At the DFT-r2SCAN level, antiperovskite Co3AlC shows a flat-surface absorptance averaged over the solar spectrum of 51 %, a localized surface plasmon resonance quality factor −ε_1/ε_2 at 633 nm of 0.00, an optical reflectance for 633 nm light of 56 %, a polarization-dependent reflectance difference (633 nm) of 0 points and a plasma frequency anisotropy ω_p,mid/ω_p,max along the principal axes of 1.
At the DFT-r2SCAN level, ordered AuGa0.5Al1.5 (space group P-4m2) shows a flat-surface absorptance averaged over the solar spectrum of 30 %, a localized surface plasmon resonance quality factor −ε_1/ε_2 at 300 nm of 0.61, an optical reflectance for 300 nm light of 58 %, a T_vis (daylight, 10 nm thick film) of 56 %, a polarization-dependent reflectance difference (300 nm) of 1 points and a plasma frequency anisotropy ω_p,mid/ω_p,max along the principal axes of 1.
At the DFT-r2SCAN level, MgNiAs (space group Pnma) shows a flat-surface absorptance averaged over the solar spectrum of 52 %, a localized surface plasmon resonance quality factor −ε_1/ε_2 at 633 nm of 0.00, an optical reflectance for 633 nm light of 35 %, a T_vis (daylight, 10 nm thick film) of 35 %, a polarization-dependent reflectance difference (633 nm) of 18 points and a redness minus yellowness (a* − b*) of 2.
At the DFT-r2SCAN level, Li2Hg3PbBi4 (space group P4/mmm) shows a flat-surface absorptance averaged over the solar spectrum of 16 %, a localized surface plasmon resonance quality factor −ε_1/ε_2 at 633 nm of 1.68, an optical reflectance for 633 nm light of 82 %, a T_vis (daylight, 10 nm thick film) of 24 %, a polarization-dependent reflectance difference (633 nm) of 3 points and a plasma frequency anisotropy ω_p,mid/ω_p,max along the principal axes of 1.
According to DFT-r2SCAN, ThFe2Si2 (space group I4/mmm) has a flat-surface absorptance averaged over the solar spectrum of 47 %, a T_vis (daylight, 200 nm thick film) of 0.0 %, an optical reflectance for 633 nm light of 50 %, a localized surface plasmon resonance quality factor −ε_1/ε_2 at 633 nm of 0.00 and a polarization-dependent reflectance difference (633 nm) of 11 points.
At the DFT-r2SCAN level, Sr4Mg3Hg (space group Im-3m) shows a flat-surface absorptance averaged over the solar spectrum of 34 %, a localized surface plasmon resonance quality factor −ε_1/ε_2 at 555 nm of 0.47, an optical reflectance for 555 nm light of 58 %, a T_vis (daylight, 10 nm thick film) of 37 % and a polarization-dependent reflectance difference (555 nm) of 0 points.
At the DFT-r2SCAN level, NaNb4O6 (space group P4/mmm) shows a flat-surface absorptance averaged over the solar spectrum of 59 % and a T_vis (daylight, 200 nm thick film) of 0.0 %.
At the DFT-r2SCAN level, PdTe5 (space group P2/m) shows a flat-surface absorptance averaged over the solar spectrum of 29 %, a localized surface plasmon resonance quality factor −ε_1/ε_2 at 532 nm of 0.57, an optical reflectance for 532 nm light of 68 % and a T_vis (daylight, 10 nm thick film) of 22 %.